Calculated properties

Crystal; Space group; Theory; Result
RbCeBe2Cl8; R-3; r2SCAN+U; "distance to the next valence band of its spin 0.75 eV; distance to the valence top of the other spin 0.76 eV"
Mo₂FeCsO₈; P3̄; r2SCAN+U; distance to the next valence band of its spin 0.01 eV
MnTl₃Cl₅; I4/mcm; r2SCAN+U+rVV10; distance to the next valence band of its spin 0.00 eV
TiLiRb₂Cl₆; C2/m; r2SCAN+U+rVV10; distance to the next valence band of its spin 1.55 eV
CH₇CuN₉; C2/c; r2SCAN+rVV10; distance to the next valence band of its spin 0.15 eV
MoKCl₆; Cm; r2SCAN+U+rVV10; distance to the next valence band of its spin 0.31 eV
C30H20Co2N6O8; P-1; r2SCAN+rVV10; distance to the next valence band of its spin 0.13 eV
MnRb₂Cl₄F₂; I4/mmm; r2SCAN+U+rVV10; distance to the next valence band of its spin 0.40 eV
terbium ruthenate pyrochlore; -; DFT-r2SCAN; distance to the next valence band of its spin 0.00 eV
TcPbCl₆; C2/m; r2SCAN+rVV10; distance to the next valence band of its spin 0.07 eV
PuPdHg₂O₆; C2/m; DFT-r2SCAN; distance to the next valence band of its spin 0.00 eV
SrAl2Cm2O7; I4/mmm; DFT-r2SCAN; distance to the next valence band of its spin 0.11 eV